When 1T-HfSe₂ (biaxially strained by +0.5% in the (0001) plane) is calculated with PBE+D3(BJ), the lowest optical phonon at the zone centre (negative if imaginary) is 99.40 cm⁻¹.

When a sheet of BiSb5Te9 (+2% uniaxial strain in its plane, at right angles to a shortest lattice vector) is calculated with revPBE, the electron affinity is 4.42 eV.